First-principles data

1. In<sub>2</sub>GeBi<sub>2</sub> [P-1, triclinic]: r²SCAN+rVV10 bulk modulus B<sub>0</sub> 43 GPa
2. Zr<sub>3</sub>GeO<sub>8</sub> [I-42m, tetragonal]: r2SCAN bulk modulus B<sub>0</sub> 219 GPa